Computed values

Task: estimate the r2SCAN meta-GGA result for AgScS2 (I-42d) (remark: doubtful).
Answer: hole effective mass (harmonic mean over directions) 1.413 m0

Task: estimate the r2SCAN meta-GGA result for Ba2Ca2Ag4AsP3 (Cm) (remark: doubtful: the gap is so narrow that the bands may be inverted).
Answer: hole effective mass (harmonic mean over directions) 0.108 m0